trigonal hafnium beryllium carbide HfBe2C2 (P-3m1) | HSE06 hybrid DFT | heat of formation -0.53 eV atom⁻¹
monoclinic magnesium manganese phosphide MgMn2P2 (P21/m) | r2SCAN+rVV10 | average volume per atom 17.9 Å³ per atom
monoclinic AlPO4 (C2/m), nonmagnetic calculation | r2SCAN meta-GGA | density 1.42 g cm⁻³ | cohesive energy Ec 5.89 eV atom⁻¹ [experiment: AlPO4 (phase not stated): density 2.56 g/cm³ (specific gravity)]
tetragonal BAsS4 (I-4) | r2SCAN meta-GGA | density 2.87 g cm⁻³ | ΔE vs. competing phases 98 meV atom⁻¹ | cohesive energy Ec 3.68 eV atom⁻¹